Crystal & Space group & System & Method & Remark & Result \\
\hline
LaCrAs2 & R-3m & (11-20) surface, 8.0 Å film & r2SCAN+rVV10 & - & electron work function 3.74 eV \\
NaLiPo2Se2S2 & F222 & - & AM05 & - & mean density of states in a window of roughly ±0.4 eV centred on E_F 0.225 states/eV per atom \\
InGa₅TeSe₅ & - & neutral indium-on-gallium antisite (In_{Ga}) (site 1 of 5) in a sheet, 36-atom simulation cell & r²SCAN & doubtful & conduction band minimum below the vacuum level 3.82 eV \\
NiCuZnAl & P4mm, no. 99 & - & r²SCAN & - & unit-cell parameter a 2.894 angstrom; lattice parameter c 5.802 angstrom \\